Calculations on the aqueous cleavage of the Si-C bond of SiF3-CH=CH2 (a cluster model of a low-k film, as made or after a plasma) by water (microsolvated by 3 additional waters, in pure water, associative channel) with ωB97M-V/SMD//B3LYP-D4 (remark: this method missed its lab check) yield a Gibbs free energy barrier at 25 °C (largest rise from the reactants or any preceding minimum) of 117.8 kJ mol⁻¹ and a log10 of the per-bond transition state theory rate in s⁻¹ at 25 °C in pure H2O of -7.8.
With PBE0-D3(BJ)/SMD//B3LYP-D4, we obtain for water attack on the SiN_x model cluster SiF₃-N(SiH₃)₂ in the aqueous phase with rupture of the Si–N bond (no additional explicit H2O molecules, 1 mol/L etchant, associative route) (remark: this method missed its lab check; ωB97M-V's Si-N barriers are far below those from measured etch rates) a Gibbs free energy barrier at 25 °C (largest rise from the reactants or any preceding minimum) of 109.0 kJ mol⁻¹ and a log10 of the per-bond transition state theory rate in s⁻¹ at 25 °C in pure H2O of -6.3.
With DLPNO-CCSD(T)/CBS//B3LYP-D4 plus ωB97M-V/SMD solvation, we obtain for the reaction of HF with SiF₃–OSi(OH)₃ (model compound for SiO₂) that cleaves the Si–O linkage in aqueous solution (2 additional explicit H₂O, etchant at 1 mol L⁻¹, alternative pathway (associative) rather than the lowest found) (remark: this method missed its lab check) a Gibbs free energy barrier at 25 °C (largest rise from the reactants or any preceding minimum) of 53.5 kJ mol⁻¹.
With r2SCAN-D4/SMD//B3LYP-D4, we obtain for the aqueous cleavage of the Zn-O bond of Zn(OH)(H2O)2-OIn(OH)2(H2O) (a cluster model of an oxide of In, Ga, Zn or Sn, such as IGZO or ITO) by HF with H3O⁺ (3 further explicit waters, etchant at 1 mol/L, its parts already together, a path on which the metal first binds the new group) (remark: this method missed its lab check; the metal has fewer neighbors than in many solids, so may react far more easily than its film; the metal may hold too few waters; ωB97M-V's barriers on metals are below measured ones; forms with a further bridge, which can be much lower, were left out) a Gibbs free energy barrier at 25 °C (largest rise from the reactants or any preceding minimum) of 29.7 kJ mol⁻¹ and a per-bond log10 TST rate (rate in s⁻¹) for 1 M preassociated etchant at T = 25 °C of 7.6.
With PBE0-D3(BJ)/SMD//B3LYP-D4, we obtain for hydrolysis of the Ge–Si bond in the SiGe cluster model Ge(SiH₃)(OH)₂-SiH₃ by H2O in aqueous solution (2 further explicit waters, in pure water, a second alternative to the lowest path found, direct path with no adduct) (remark: this method missed its lab check; ωB97M-V's barriers for Ge and SiGe are far above those from measured etch rates) a Gibbs free energy barrier at 25 °C (largest rise from the reactants or any preceding minimum) of 157.5 kJ mol⁻¹.
With ωB97M-V/SMD//B3LYP-D4, we obtain for the H₃PO₄-promoted aqueous-phase hydrolysis of the Si-O linkage in the Si(GeH₃)₃-OH cluster representing SiGe (1 M etchant, 3 more waters treated explicitly, direct channel with no intermediate adduct, distinct from the lowest-lying path found) (remark: this method missed its lab check) a Gibbs free energy barrier at 25 °C (largest rise from the reactants or any preceding minimum) of 82.7 kJ mol⁻¹.
With ωB97M-V/C-PCM//B3LYP-D4, we obtain for the reaction of the OH⁻ anion with Si(OH)₃–N(CH₃)SiH₃ (model compound for SiCN) that cleaves the Si–N linkage in water (3 additional explicit H₂O, etchant at 1 mol L⁻¹, associative reaction path) (remark: this method missed its lab check; ωB97M-V's Si-N barriers are far below those from measured etch rates) a Gibbs free energy barrier at 25 °C (largest rise from the reactants or any preceding minimum) of 60.8 kJ mol⁻¹ and a log10 of the Eyring rate constant per bond (s⁻¹) at 25 °C and 1 M etchant of 2.1.
With PBE0-D3(BJ)/SMD//B3LYP-D4, we obtain for OH⁻ attack cleaving the Si–O bond of Si(CH₃)₂–O in the cyclic cluster Si(CH₃)₂O(SiH₂O) modelling a low-k organosilicate, in aqueous solution (extra explicit H2O: 3, etchant: 1 mol/L, pathway: direct, no adduct) (remark: this method missed its lab check) a Gibbs free energy barrier at 25 °C (largest rise from the reactants or any preceding minimum) of 40.1 kJ mol⁻¹ and a log10 of the Eyring rate constant per bond (s⁻¹) at 25 °C and 1 M etchant of 5.8.
With r2SCAN-D4/SMD//B3LYP-D4, we obtain for the aqueous cleavage of the Si-C bond of SiF3-C(SiH3)3 (a cluster model of SiC or SiCO) by HF (3 further explicit waters, etchant at 1 mol/L, associative path) (remark: this method missed its lab check) a Gibbs free energy barrier at 25 °C (largest rise from the reactants or any preceding minimum) of 119.3 kJ mol⁻¹ and a log10 of the Eyring rate constant per bond (s⁻¹) at 25 °C and 1 M etchant of -8.1.
With ωB97M-V/C-PCM//B3LYP-D4, we obtain for the aqueous oxidation of the Si-Sb bond of SiF3-SbH2 (a cluster model of antimony-doped silicon) by peracetic acid (3 further explicit waters, etchant at 1 mol/L, multistep oxidation) (remark: this method missed its lab check) a Gibbs free energy barrier at 25 °C (largest rise from the reactants or any preceding minimum) of 67.0 kJ mol⁻¹ and a log10 of the Eyring rate constant per bond (s⁻¹) at 25 °C and 1 M etchant of 1.1.
With ωB97M-V/SMD//B3LYP-D4, we obtain for Mo-O scission by HO₂⁻(aq) (no O-O scission in the anion, MoO₃ modeled as the cluster MoO₂(OH)-OMoO₂OH) (3 additional explicit H₂O, etchant at 1 mol L⁻¹, path starting with binding of the new group at the metal center) (remark: this method missed its lab check; the metal has fewer neighbors than in many solids, so may react far more easily than its film; the metal may hold too few waters; ωB97M-V's barriers on metals are below measured ones; forms with a further bridge, which can be much lower, were left out) a Gibbs free energy barrier at 25 °C (largest rise from the reactants or any preceding minimum) of 50.6 kJ mol⁻¹ and a log10 of the Eyring rate constant per bond (s⁻¹) at 25 °C and 1 M etchant of 3.9.
Calculations on aqueous Si–N cleavage in a silicon nitride cluster model (ring SiF₂NH(SiH₂NH), site SiF₂-NH, etchant H₃PO₄) (3 additional explicit H₂O, etchant at 1 mol L⁻¹, alternative pathway (associative) rather than the lowest found) with ωB97M-V/C-PCM//B3LYP-D4 (remark: this method missed its lab check; ωB97M-V's Si-N barriers are far below those from measured etch rates) yield a Gibbs free energy barrier at 25 °C (largest rise from the reactants or any preceding minimum) of 31.6 kJ mol⁻¹.
Calculations on the aqueous cleavage of the Si-O bond of Si(OH)3-OPO(OH)2 (a cluster model of phosphosilicate glass) by HF with H3PO4 (extra explicit H2O: 3, etchant: 1 mol/L, preassociated, mechanism: associative) with LC-ωPBE-D3(BJ)/SMD//B3LYP-D4 (remark: this method missed its lab check) yield a Gibbs free energy barrier at 25 °C (largest rise from the reactants or any preceding minimum) of 42.9 kJ mol⁻¹ and a per-bond log10 TST rate (rate in s⁻¹) for 1 M preassociated etchant at T = 25 °C of 5.3.
Calculations on the aqueous cleavage of the Si-O bond of Si-OH at a bridgehead of the cage Si(OSiH2O)3SiH (a cluster model of SiO2) by OH⁻ (3 additional explicit H₂O, etchant at 1 mol L⁻¹, associative reaction path) with r2SCAN-D4/SMD//B3LYP-D4 (remark: this method missed its lab check) yield a Gibbs free energy barrier at 25 °C (largest rise from the reactants or any preceding minimum) of 65.7 kJ mol⁻¹ and a log10 of the Eyring rate constant per bond (s⁻¹) at 25 °C and 1 M etchant of 1.3.
With r2SCAN-D4/SMD//B3LYP-D4, we obtain for the aqueous cleavage of the Si-N bond of SiF3-NHSi(CH3)3 (a cluster model of SiCN) by HF2⁻ (3 further explicit waters, etchant at 1 mol/L, an alternative to the lowest path found, associative path) (remark: this method missed its lab check; rough, as a constrained structure stands in for a saddle; ωB97M-V's Si-N barriers are far below those from measured etch rates) a Gibbs free energy barrier at 25 °C (largest rise from the reactants or any preceding minimum) of 34.8 kJ mol⁻¹.
With ωB97M-V/C-PCM//B3LYP-D4, we obtain for the reaction of HF with SiH₂(GeH₃)–GeH₃ (model compound for SiGe) that cleaves the Si–Ge linkage in aqueous solution (6 additional explicit H₂O, etchant at 1 mol L⁻¹, associative reaction path) (remark: this method missed its lab check; rough, as its top isn't a saddle; ωB97M-V's barriers for Ge and SiGe are far above those from measured etch rates) a Gibbs free energy barrier at 25 °C (largest rise from the reactants or any preceding minimum) of 103.1 kJ mol⁻¹ and a log10 of the Eyring rate constant per bond (s⁻¹) at 25 °C and 1 M etchant of -5.3.